1. Ge(110)-H surface, neutral Se atom on Ge's site, 1.36 nm² cell: RPBE//r2SCAN+rVV10 (remark: r2SCAN+rVV10 missed its lab check) E_seg(6→3), negative = favourable 0.01 eV, segregation energy from layer 6 to layer 4, negative if favorable -0.02 eV